We ran r²SCAN on r²SCAN+rVV10 geometries on a surface Cu atom (bonded to 8 Cu, and to Cl of the adsorbate; 0.1 Å above the adsorbate-free surface's top heavy atom; one of 2 alike) beside intact adsorbed BCl3 on adsorbate-free Cu(100) (coverage 0.99 per nm²) and found that its net Bader charge of the copper atom in the ground state is 0.12 e and its Bader charge on Cu in the core-hole state, including the charge of the hole is 0.60 e.
We ran r2SCAN on Cu diffusing by the vacancy mechanism in zirconium disilicide (ZrSi$_2$) (Cmcm, no. 63) (on Zr's site, paired with a vacancy of Zr, axes c < a < b) and found that its Bader charge on Cu at the saddle point is -0.36 e, its m_Cu at the TS is 0 μB, its defect relaxation volume in the saddle-point configuration is 1.7 Å³, its minimum Cu-Si distance at the transition state is 2.25 angstrom and its minimum Cu-Zr distance at the transition state is 2.78 angstrom.
When brittle cleavage along a (0001) sheet of Cu solutes occupying Ru lattice sites in elemental ruthenium (Ru) (P6$_3$/mmc, no. 194) (15.79 Cu per nm² or 1 per primitive cell of the plane, neutral cell, cut between atomic planes 2.13 Å apart, with Cu on the relaxed surface after cleaving) is calculated with r2SCAN, the q$_{Bader}$(Cu) is 0.00 e, the minimum Cu-Ru distance is 2.605 angstrom and the vertical position of Cu with respect to the outermost host atom (positive outward) is 2.09 angstrom.